Computed values

- BiF$_{3}$ (Pm-3m, #221): PW91 hole effective mass (harmonic mean over directions) 0.276 m_e
- Mg3ZnSe4 (R-3m): PBE hole effective mass (harmonic mean over directions) 0.566 m_e
- anatase-type ZrO$_{2}$, -3% biaxial strain in the (110) plane, other dimensions held: PBEsol (remark: doubtful) hole effective mass (harmonic mean over directions) 1.095 m_e
- Cd$_{5}$SeTe$_{4}$ (R3m, #160), -3.6% biaxial strain in the (0001) plane: optB88-vdW (remark: doubtful: the gap is so narrow that the bands may be inverted) hole effective mass (harmonic mean over directions) 0.117 m_e